{"compound": "hexagonal ordered Ta₀.₅Nb₀.₅N (112̄0) surface", "space_group": "P6̄m2, No. 187", "system": "6.0 Å thick film", "method": "DFT (PBEsol)", "electronic DOS in a window of about ±0.2 eV centered on the Fermi energy [states/eV per atom]": 0.593}
{"compound": "monoclinic InAl₅Sb₆", "space_group": "P2, No. 3", "system": "Zn(Al) (site 3 of 3), sublattice concentration 1/10", "method": "MACE-MPA-0 (machine-learned potential)", "energy of substitution [eV]": 0.16}
{"compound": "ScCu3Se3", "space_group": "R-3", "system": "neutral Se interstitial, 28-atom cell, from the pure elements", "method": "DFT (PBEsol)", "ΔEf [eV]": 1.86}
{"compound": "half-Heusler TiPtGe", "space_group": "F4̄3m, No. 216", "method": "hybrid DFT (HSE06)", "calculated largest gap near EF [eV]": 1.599, "calculated energy of the lowest unoccupied state relative to the highest occupied state [eV]": 1.599}
{"compound": "SiGe", "space_group": "P3m1", "system": "neutral Si vacancy (site 1 of 3), under +1.5% of biaxial strain in the (0001) plane ({111} on the underlying cubic axes), 24-atom cell, Ge-rich", "method": "DFT (PBEsol)", "ΔEf [eV]": 2.41}
{"compound": "rhombohedral LaAgF₄", "space_group": "R3̄m, No. 166", "method": "DFT (PBEsol)", "B0 [GPa]": 61}
{"compound": "triclinic Mg₂Zn₂Si₄P₅N₃", "space_group": "P1, No. 1", "method": "DFT (r2SCAN)", "average electron effective mass [mₑ]": 0.30}
{"compound": "zinc-blende GeC", "space_group": "F-43m", "method": "DFT (PBE)", "lattice parameter a [Å]": 4.605, "mass density [g/cm³]": 5.757, "nearest-neighbor distance averaged over all atoms [Å]": 1.994, "mean interatomic distance between germanium and its 4 nearest neighbouring atoms [Å]": 1.994}
{"compound": "BaMnO3", "space_group": "P63mc", "system": "neutral Mn vacancy, 30-atom cell", "method": "DFT (PBEsol)", "calculated largest gap near EF [eV]": 0.441, "calculated energy of the lowest unoccupied state relative to the highest occupied state [eV]": 0.000}
{"compound": "triclinic ordered Hf₀.₅Ti₀.₅VO₄", "space_group": "P1, No. 1", "method": "DFT (PBEsol)", "electronic DOS in a window of about ±0.4 eV centered on the Fermi energy [states/eV per atom]": 0.341, "spin polarization P close to the Fermi level [%]": 89.30, "highest spin moment of any atom [μB]": 0.744, "ΔH_mix relative to TiVO₄ (Pc) and HfVO₄ (Pc) [meV per atom]": -1.363}
{"compound": "Si2Ge2H", "system": "sheet, with F for the outermost H", "method": "DFT (PBE)", "calculated band-gap energy [eV]": 0.54}
{"compound": "trigonal ordered Mg₀.₂₅Cd₀.₂₅Zn₀.₅O", "space_group": "P3m1, No. 156", "system": "Zn(Cd)×, 32-site supercell, all Δμ = 0 relative to the elemental phases", "method": "DFT-LDA", "ΔEf [eV]": -1.21}
{"compound": "monoclinic Cd₃InGaGeO₈", "space_group": "Cm, No. 8", "method": "DFT (r2SCAN)", "direction-averaged hole mass mh (harmonic mean) [mₑ]": 1.210}
{"compound": "rhombohedral LaGaSc₂O₆", "space_group": "R3, No. 146", "system": "v(Sc)× (site 2 of 2), 40-atom simulation cell", "method": "DFT (r2SCAN)", "calculated largest gap near EF [eV]": 4.436, "calculated energy of the lowest unoccupied state relative to the highest occupied state [eV]": 0.000}
{"compound": "triclinic zinc metasilicate (ZnSiO₃)", "space_group": "P1̄, No. 2", "system": "v(Zn)×, 30-atom simulation cell", "method": "DFT (PBEsol)", "remark": "doubtful: the moment doesn't fit the electron count, so bands are partly filled on this k-mesh", "total spin magnetic moment of the cell [μB]": 1.169, "highest spin moment of any atom [μB]": 0.151}
{"compound": "cinnabar-type mercury telluride (101̄0) surface", "system": "10.4 Å thick film", "method": "DFT (PBEsol)", "surface energy γ [J/m^2]": 0.28}
{"compound": "trigonal SnSSe", "space_group": "P3m1, No. 156", "system": "ultrathin sheet, 1 monolayer", "method": "BLYP+D3", "remark": "doubtful", "E_vac − E_VBM [eV]": 5.94}
{"compound": "rhombohedral SnSb₂Se₂Te₂", "space_group": "R3m, No. 160", "system": "ultrathin sheet, thickness of 2 layers", "method": "PBE+D3(BJ)", "nearest-neighbor distance averaged over all atoms [Å]": 2.930, "z_max − z_min of the atomic positions [Å]": 23.93, "avg. interlayer spacing [Å]": 13.35}
{"compound": "D023 zirconium trialuminide", "system": "Hf(Zr), dopant: Hf, 10%", "method": "DFT (r2SCAN)", "lattice parameter a [Å]": 3.997, "lattice parameter c [Å]": 17.18, "mean dopant-site bond length (CN = 12) [Å]": 2.891, "volume change per atom [%]": -0.223}
{"compound": "In2TeSe", "space_group": "R3m", "system": "sheet, 1 layer", "method": "PBEsol+D3(BJ)", "remark": "doubtful", "E_vac − E_CBM [eV]": 4.21}
{"compound": "trigonal YGe₂InTe₅", "space_group": "P3m1, No. 156", "method": "rev-vdW-DF2", "lattice parameter a [Å]": 4.276, "lattice parameter c [Å]": 17.13}
{"compound": "monoclinic ordered BiSbSe₀.₅S₁.₅Te", "space_group": "Pm, No. 6", "system": "ultrathin sheet, 1 monolayer", "method": "PBE+D3(BJ)", "energy of cleavage [J/m^2]": 0.37}
{"compound": "monoclinic MnFeAl₂F₁₀", "space_group": "C2/m, No. 12", "method": "DFT (PBE)", "heat of formation [eV atom⁻¹]": -2.91}
{"compound": "rutile TiO2", "space_group": "P42/mnm", "system": "neutral N interstitial, 24-atom cell, O-rich", "method": "DFT (PBE)", "ΔEf [eV]": 4.58}